Simulation summary

According to PBEsol, an arsenic atom occupying a germanium lattice site in Ni2Ge (dinickel germanide) [#194] (1 in 12) has a substitution energy of 0.4 eV.

At the PBEsol level, a nickel atom occupying an iridium lattice site in Y2IrRh [#225] (1 in 8) shows a substitution energy of 0.9 eV.

According to MACE-MPA-0 (machine-learned potential), a scandium atom occupying a titanium lattice site in TiVAl2 [#123] (1 in 9) has a substitution energy of 0.4 eV.

At the r2SCAN level, a zirconium atom occupying a calcium lattice site in Ca2MnPd3As4 [#115] (1 in 8) shows a substitution energy of 1.3 eV.

According to PET-MAD-S 1.6 (machine-learned potential), a tin atom occupying a bismuth lattice site in Zr4Bi3 [#220] (1 in 12) has a substitution energy of -0.5 eV.

At the LDA level, Ag substituting for Zn in Rb4CdZnSn2 [C2/m] (1 in 4) (remark: doubtful: it includes the strain energy of another functional's geometry) shows a substitution energy of 0.4 eV.

At the r2SCAN level, a phosphorus atom occupying a germanium lattice site in Sc2GeTe [#194] (1 in 8) shows a substitution energy of -1.7 eV.

According to PBEsol, an osmium atom occupying a ruthenium lattice site (site 1 of 3) in Ca2Ru3CoGe4 [#115] (1 in 9) (remark: doubtful: it relaxed to a cell whose proportions differ from the given one's by over 8%) has a substitution energy of 0.7 eV.

According to SevenNet-l3i5 (machine-learned potential), a titanium atom occupying a zirconium lattice site (site 2 of 3) in Zr3Al2 [#136] (1 in 24) has a substitution energy of 0.0 eV.

According to PET-OMat-S (machine-learned potential), a titanium atom occupying a manganese lattice site (next to 8 Al and 4 Mn) in Mn5Al8 [#160] (1 in 10) has a substitution energy of -0.2 eV.

According to r2SCAN, Te substituting for Se (site 1 of 2) in Pb8S5Se3 [P2/m] (1 in 6) has a substitution energy of 0.6 eV.

At the r2SCAN+D3(BJ) level, an antimony atom occupying a tellurium lattice site (site 4 of 5) in Pt5S2Se3Te5 [#156] (1 in 15) shows a substitution energy of -0.1 eV.

At the HSE06 level, N substituting for S (3-fold site) in MgTi4S8 [R-3m] (1 in 32) shows a substitution energy of 0.6 eV.

At the BLYP level, a titanium atom occupying a niobium lattice site in TaNbW2 [#216] (1 in 8) (remark: doubtful: it includes the strain energy of another functional's geometry) shows a substitution energy of 0.0 eV.

At the HSE06 level, a silver atom occupying a copper lattice site in BaCuBi [#187] (1 in 8) shows a substitution energy of -0.1 eV.

At the PBEsol level, Bi substituting for Pb in La2PbTiO6 [R3] (1 in 4) shows a substitution energy of 1.0 eV.